DFT results

crystal & symmetry & case & theory & result \\
\hline
NaAu$_3$HfTe$_4$ & P$\bar{4}$3m & (001)-plane biaxial strain: +3.6%, cell clamped out of plane & GGA-PBEsol & directional harmonic mean hole mass ⟨1/m$_h$*⟩⁻¹ 0.325 m0; elastic strain energy 19.55 meV atom⁻¹; mean in-plane stress σ$_∥$ (positive = tensile) 2.690 GPa \\
NaTaO$_2$ & P6$_3$/mmc & - & r²SCAN & directional harmonic mean hole mass ⟨1/m$_h$*⟩⁻¹ 0.652 m0 \\